Within r2SCAN+rVV10, monoclinic Ti4PbCa3O12 (Pm) is found to have a density of 5.18 g/cm^3, an energy above the lowest-energy combination of other phases of 17 meV/atom and a cohesive energy per atom of 6.45 eV/atom. D022 Al3V (I4/mmm) was studied in r2SCAN, where its density equals 3.80 g/cm^3, its energy above the lowest-energy combination of other phases equals -107 meV/atom, its cohesive energy per atom equals 4.20 eV/atom and its density of states at the Fermi energy equals 0.17 per eV per atom. Within r2SCAN+rVV10, o'-P2O5 (Pnma) is found to have a density of 2.98 g/cm^3, an energy above the lowest-energy combination of other phases of -256 meV/atom and a cohesive energy per atom of 5.21 eV/atom. In the lab, it shows a density of 2720 kg/m³ (layer form). In the lab, P4O10 (phase not stated) shows a cohesive energy of 1612.8 kcal/mol (crystalline, atomization enthalpy at 298 K, thermochemical enthalpies). monoclinic GaY3Te2 (C2/m) was studied in HSE06, where its density equals 5.76 g/cm^3 and its energy above the lowest-energy combination of other phases equals 20 meV/atom. Within r2SCAN, tetragonal PdIr4La8 (I4/mcm) is found to have a density of 9.38 g/cm^3, an energy above the lowest-energy combination of other phases of 53 meV/atom, a cohesive energy per atom of 5.61 eV/atom and a density of states at the Fermi energy of 0.91 per eV per atom. Within r2SCAN, cubic Zn3Hf3N (Fd-3m) is found to have a density of 11.63 g/cm^3, an energy above the lowest-energy combination of other phases of -33 meV/atom, a cohesive energy per atom of 4.84 eV/atom and a density of states at the Fermi energy of 0.46 per eV per atom. Within r2SCAN, tetragonal Nb2TiO6 (P4_2nm) is found to have a density of 5.36 g/cm^3, an energy above the lowest-energy combination of other phases of 27 meV/atom and a cohesive energy per atom of 6.79 eV/atom. Within r2SCAN, Hf2CP (P63/mmc) is found to have a density of 10.95 g/cm^3, an energy above the lowest-energy combination of other phases of 25 meV/atom, a cohesive energy per atom of 7.17 eV/atom and a density of states at the Fermi energy of 0.37 per eV per atom. Within r2SCAN, hexagonal AlMn6LuGe5 (P6mm) is found to have a density of 7.86 g/cm^3, an energy above the lowest-energy combination of other phases of 44 meV/atom, a cohesive energy per atom of 3.86 eV/atom and a density of states at the Fermi energy of 0.31 per eV per atom. NaLiHfO3 (C2/c) was studied in r2SCAN, where its density equals 6.36 g/cm^3, its energy above the lowest-energy combination of other phases equals 22 meV/atom and its cohesive energy per atom equals 5.83 eV/atom. Within r2SCAN+rVV10, cubic MnZn3Se4 (P-43m) is found to have a density of 5.10 g/cm^3, an energy above the lowest-energy combination of other phases of 20 meV/atom and a cohesive energy per atom of 3.25 eV/atom. monoclinic SrSiN2 (P2_1/c) was studied in r2SCAN, where its density equals 4.33 g/cm^3, its energy above the lowest-energy combination of other phases equals -90 meV/atom and its cohesive energy per atom equals 5.40 eV/atom. Within r2SCAN, Y4Pd3Ga (Pmm2) is found to have a density of 6.81 g/cm^3, an energy above the lowest-energy combination of other phases of 20 meV/atom, a cohesive energy per atom of 4.81 eV/atom and a density of states at the Fermi energy of 0.64 per eV per atom. Within r2SCAN, rhombohedral HgBaO2 (R-3m) is found to have a density of 6.44 g/cm^3, an energy above the lowest-energy combination of other phases of -171 meV/atom and a cohesive energy per atom of 3.82 eV/atom. Within r2SCAN+rVV10, orthorhombic CuSm2CsSe4 (Cmcm) is found to have a density of 6.06 g/cm^3 and an energy above the lowest-energy combination of other phases of -16 meV/atom. NaCl-type TmS was studied in r2SCAN, where its density equals 8.44 g/cm^3, its energy above the lowest-energy combination of other phases equals -28 meV/atom and its density of states at the Fermi energy equals 0.41 per eV per atom.